Calculated properties

crystal & theory & remark & activation barrier from the separately adsorbed reactants [eV] \\
\hline
conversion of adsorbed CH3C(C)CH3 and adsorbed oxygen into adsorbed CH3C(C)CH2 and adsorbed OH on Ru(0001) & rev-vdW-DF2 & this method missed its lab check & 1.32 \\